First-principles data

Compound	Symmetry	System	Functional	Remark	Result
Ti4VGe3	I4/mcm	-	PET-OMat-S (machine-learned potential)	-	ΔE_f -0.6 eV atom⁻¹
AgPS	Pnma	(100) facet, 17.7 Å thick	optB88-vdW	-	E_vac − E_CBM 4.6 eV
quadruple perovskite SrFe4Cu3O12	Im-3	-	BEEF-vdW	-	electronic density of states near the Fermi level (within about 0.4 eV) 0.478 states/eV per atom; spin polarisation of the electronic states near the Fermi level -23.56 %; largest atomic spin magnetic moment 2.568 μ_B
Ca2Pd6Sb3	P31m	In substituting for Sb, 1 in 9	PBEsol	-	substitution energy 0.7 eV
SrZnC2O6	R-3	-	PBEsol	-	K_0 93 GPa
BaPd2PSb	I4/mmm	neutral Ba vacancy, 30-atom cell, from the pure elements	PBEsol	-	formation energy E_f 4.2 eV
Mg2ZrIr3	Cmmm	(010) facet, 6.7 Å thick	HSE06	doubtful	electronic density of states near the Fermi level (within about 0.2 eV) 0.442 states/eV per atom
In3AsS3	Cm	(010) facet, 6.1 Å thick	HSE06	-	mean nearest-neighbor separation 2.428 Å; extent of the slab's atomic coordinates along the surface normal 6.546 Å; closest atom–atom distance 2.360 Å